AuPt2Ba6 (P-31m, trigonal); r2SCAN+rVV10; enthalpy of formation -0.62 eV per atom
CsAlP2TeS6 (C2); r2SCAN+rVV10; enthalpy of formation -0.69 eV per atom
PaBrCl3 (C2/m, monoclinic); r2SCAN+rVV10; enthalpy of formation -2.14 eV per atom
Mo2AlNaO8 (P-3m1, trigonal); DFT (r2SCAN); enthalpy of formation -2.40 eV per atom
AlCuZr6 (I4/mmm, tetragonal); DFT (r2SCAN); enthalpy of formation -0.11 eV per atom
La2C2F (C2/c, monoclinic); DFT (r2SCAN); enthalpy of formation -1.45 eV per atom
Pu2CrCs2Se6 (C2/m, monoclinic); r2SCAN+rVV10; enthalpy of formation -1.49 eV per atom
Sn2PdCa8 (C2/m, monoclinic); DFT (r2SCAN); enthalpy of formation -0.52 eV per atom
C3H5F5N2Ti (P-1, triclinic); r2SCAN+rVV10; enthalpy of formation -1.48 eV per atom
La2AsH3 (C2/m, monoclinic); DFT (r2SCAN); enthalpy of formation -1.03 eV per atom
TaFeRuGe (F-43m); DFT (r2SCAN); enthalpy of formation -0.24 eV per atom
C14H24Br3CoN4 (P-1, triclinic); r2SCAN+rVV10; enthalpy of formation -0.18 eV per atom